AgAsAuO₄P [Pm] by rev-vdW-DF2 (remark: doubtful: the cell and its end members may not have kept one structure) → ΔH_mix relative to AgAuP₂O₄ (Pm) and AgAuAs₂O₄ (Pm) 15.81 meV per atom